Simulation summary

r2SCAN run on 3C-SiC (space group F-43m) doped with 1.5×10²¹ cm⁻³ Bi occupying 3.12% of the C sites, periodic array of neutral dopants, at the undoped r2SCAN lattice (remark: not checked against measurements) finished: spin–orbit coupling (SOC) contribution to the Fermi level position above the conduction band bottom for rigid-band filling of the pure host to the same electron density = 0.000 eV
r2SCAN run on In-site-doped InAs (F-43m) with 2.8×10²⁰ Mg atoms per cm³ (1.56% of that sublattice), periodic array of neutral dopants, at the undoped r2SCAN+rVV10 lattice (remark: not checked against measurements) finished: spin-orbit correction to the Fermi level's depth below the valence band maximum of the undoped host with rigid bands at the same hole density = 0.083 eV
r2SCAN run on heavily doped Ge (Fd-3m) with Ga substituting for 0.781% of the host atoms (3.4×10²⁰ cm⁻³), periodic array of neutral dopants, at the undoped r2SCAN lattice, conduction band edge taken at L (remark: not checked against measurements) finished: spin-orbit correction to the Fermi level's depth below the valence band maximum of the undoped host with rigid bands at the same hole density = 0.088 eV
r2SCAN run on β-Ga2O3 (C2/m) with substitutional Hf_Ga at a concentration of 1.6×10²¹ cm⁻³ (4.17% of Ga sites), periodic array of neutral dopants, site beside 6 O, at the undoped r2SCAN lattice, site symmetry m (remark: not checked against measurements) finished: spin–orbit coupling (SOC) contribution to the Fermi level position above the conduction band bottom for rigid-band filling of the pure host to the same electron density = 0.000 eV
r2SCAN run on 3C-SiC (space group F-43m) doped with 1.8×10²¹ cm⁻³ As occupying 3.7% of the Si sites, periodic array of neutral dopants, at the undoped r2SCAN lattice (remark: not checked against measurements) finished: spin–orbit coupling (SOC) contribution to the Fermi level position above the conduction band bottom for rigid-band filling of the pure host to the same electron density = 0.000 eV
r2SCAN run on C2/m β-Ga2O3 with 2.5% Ta substitution on the Ga sublattice (9.5×10²⁰ dopants/cm³), periodic array of neutral dopants, site beside 6 O, at the undoped r2SCAN lattice (remark: not checked against measurements) finished: spin–orbit coupling (SOC) contribution to the Fermi level position above the conduction band bottom for rigid-band filling of the pure host to the same electron density = 0.000 eV
r2SCAN run on heavily doped Si (Fd-3m) with Bi substituting for 1.85% of the host atoms (9.2×10²⁰ cm⁻³), periodic array of neutral dopants, at the undoped r2SCAN lattice (remark: not checked against measurements) finished: spin–orbit coupling (SOC) contribution to the Fermi level position above the conduction band bottom for rigid-band filling of the pure host to the same electron density = 0.000 eV
r2SCAN run on heavily doped Ge (Fd-3m) with Ga substituting for 1.56% of the host atoms (6.8×10²⁰ cm⁻³), periodic array of neutral dopants, at the undoped r2SCAN lattice, conduction band edge taken at L (remark: not checked against measurements) finished: spin-orbit correction to the Fermi level's depth below the valence band maximum of the undoped host with rigid bands at the same hole density = 0.091 eV